Calculated properties

At the r²SCAN+rVV10 level, an inhibitor layer of butanethiol (bound by BuSH → C4H9S* + ½ H2) on clean (111) facet of Rh (0.99 nm² cell) (remark: this method missed its lab check on layers' densities and losses) shows a reaction energy per added molecule (from 0 to 1 per nm²) of -2.44 eV.
According to rev-vdW-DF2//r²SCAN+rVV10, H2O adsorbed on a full inhibitor layer of butanethiol (bound by BuSH → C4H9S* + ½ H2; 5.4 per nm²) on bare Pt(111) (1.67 nm² cell) (remark: r2SCAN+rVV10 missed its lab check on layers' densities and losses; the reference surface relaxed to a lower form) has a molecular adsorption energy (negative if bound) of -0.16 eV.
According to rev-vdW-DF2//r²SCAN+rVV10, tricarbonyl(2,3-dimethylbutadiene)ruthenium adsorbed on amorphous Al2O3 with no terminating surface groups (1.11 nm² cell) (remark: this method missed its lab check on desorption; one patch of a glass that a learned potential made) has a molecular adsorption energy (negative if bound) of -1.05 eV.
According to transition-state theory on rev-vdW-DF2//r²SCAN+rVV10 (no better than guessing on published processes), the initial uptake of (cyclopentadienyl)tris(dimethylamido)hafnium with no inhibitor on bare Cu(111) versus β-Si3N4(0001) with 6.0 Si-H and 6.0 NH per nm² (precursor at 10 Pa) (remark: this method missed its lab check on sticking probabilities; first steps on ideal surfaces, not a film's selectivity; this approach missed its lab check on selectivity; uptake on Cu(111) may be too high) has a log10 of the uptake rate on Cu(111) over that on H-terminated Si3N4 (150 °C) of 21.2, a log10 of the uptake rate on Cu(111) over that on H-terminated Si3N4 (250 °C) of 17.7 and a log10 of the uptake rate on Cu(111) over that on H-terminated Si3N4 (350 °C) of 15.3.
According to transition-state theory on rev-vdW-DF2//r²SCAN+rVV10, bis(ethylcyclopentadienyl)ruthenium adsorbed on a full inhibitor layer of (dimethylamino)dimethyl(octyl)silane (bound by SiMe2(nOct)(NMe2) → SiC12H28N* + ½ H2; 1.1 per nm²), less one molecule per cell, on pristine (100) surface of TiN (1.78 nm² cell, gas at 10 Pa) (remark: not checked against measurements; its electronic state is in doubt; with estimated vibrations) has a log10 of the equilibrium fractional coverage by the intact molecule, ignoring reactions (250 °C) of -4.7.
According to transition-state theory on r²SCAN+rVV10, the reaction Cl* + Si3H8 → SiH3* + SiH2(SiH3)Cl on Si0.5Ge0.5(100)-(2×1), with one Cl on each dimer atom (1.22 nm² cell, gas at 10 Pa) (remark: this method missed its lab check on sticking probabilities; a lower path may exist; one random arrangement of the alloy; with estimated vibrations) has a log10 of the prefactor of the reaction from the adsorbed state in s⁻¹ (250 °C) of 10.8 and a log10 of the rate constant of the reaction from the adsorbed state in s⁻¹ (250 °C) of -6.5.
At the transition-state theory on r²SCAN+rVV10 level, the reaction HfCl4 → HfCl3* + Cl* at a full inhibitor layer of 1,2-ethanedithiol (bound by ethanedithiol + OH* → C2H5S2* + H2O; 3.3 per nm²), less one molecule per cell, on amorphous HfO2 with 6.7 OH per nm² (1.19 nm² cell, gas at 10 Pa) (remark: not checked against measurements; from a constrained structure, not a true saddle; one patch of a glass that a learned potential made; the inhibitors move aside, over an unknown barrier; the top may be a constrained point on the way into the layer; with estimated vibrations) shows a log10 of the prefactor of the reaction from the adsorbed state in s⁻¹ (250 °C) of 13.1 and a log10 of the rate constant of the reaction from the adsorbed state in s⁻¹ (250 °C) of 8.2.
At the transition-state theory on rev-vdW-DF2//r²SCAN+rVV10 level, bis(ethylcyclopentadienyl)ruthenium adsorbed on a full inhibitor layer of (dimethylamino)trimethylsilane (bound by SiMe3(NMe2) → SiC3H9* + C2H6N*; 0.7 per nm²) on dried amorphous SiO2, with strained, exposed Si and 1.4 free OH per nm² (1.45 nm² cell, gas at 10 Pa) (remark: not checked against measurements; one patch of a glass that a learned potential made; the slab has a lower form; with estimated vibrations) shows a log10 of the equilibrium fractional coverage by the intact molecule, ignoring reactions (250 °C) of -5.9.
At the r²SCAN+rVV10 level, an inhibitor layer of (dimethylamino)trimethylsilane (bound by SiMe3(NMe2) → SiC5H14N* + ½ H2) on bare Ru(10-10) (0.92 nm² cell, 1.1 molecules per nm²) shows a mean length of the C-Ru bonds to the surface of 2.29 Å, a mean length of the N-Ru bonds to the surface of 2.20 Å, a mean Bader charge of a molecule's largest adsorbed fragment of -0.33 e and a change in the cell's dipole moment from the uninhibited surface (positive if its positive end points outward) of 0.77 e Å.
At the transition-state theory on r²SCAN+rVV10 level, the reaction Mo(cht)(CO)3 → Mo(cht)(CO)2* + CO* (Mo(cht)(CO)3 = tricarbonyl(cycloheptatriene)molybdenum) at a full inhibitor layer of aniline (bound by aniline → C6H6N* + ½ H2; 2.6 per nm²) on clean (110) facet of Mo (1.54 nm² cell, gas at 10 Pa) (remark: not checked against measurements; from a constrained structure, not a true saddle; the top is only an upper limit; the top may be a constrained point on the way into the layer; with estimated vibrations) shows a log10 of the net rate per site in s⁻¹, ignoring competing reactions (150 °C) of -25.3, a log10 of the net rate per site in s⁻¹, ignoring competing reactions (250 °C) of -21.3 and a log10 of the net rate per site in s⁻¹, ignoring competing reactions (350 °C) of -18.6.
According to RPBE//r²SCAN+rVV10, the reaction O-H* + HfCpCl3 → O-HfCl3* + CpH (HfCpCl3 = trichloro(cyclopentadienyl)hafnium) on disordered RuO2 layer on Ru(0001), with 3.8 OH per nm² (a model of ruthenium's native oxide) (1.57 nm² cell) (remark: r2SCAN+rVV10 missed its lab check on barriers; a structure isn't fully relaxed; includes a change of the surface's moments; its electronic state is in doubt; one patch of a glass that a learned potential made) has an activation barrier (from the adsorbed state) of 1.13 eV.
At the transition-state theory on optB88-vdW//r²SCAN+rVV10 level, the reaction Ru(tmm)(CO)3 → Ru(tmm)(CO)2* + CO* (Ru(tmm)(CO)3 = tricarbonyl(trimethylenemethane)ruthenium) at a full inhibitor layer of aniline (bound by aniline → C6H6N* + ½ H2; 3.5 per nm²) on W(110)-(2×1)-O (0.5 ML, threefold hollow sites) (1.70 nm² cell, gas at 10 Pa) (remark: not checked against measurements; from a constrained structure, not a true saddle; the final products' energy is unknown; with estimated vibrations) shows a log10 of the net rate per site in s⁻¹, ignoring competing reactions (150 °C) of -42.0, a log10 of the net rate per site in s⁻¹, ignoring competing reactions (250 °C) of -34.5 and a log10 of the net rate per site in s⁻¹, ignoring competing reactions (350 °C) of -29.4.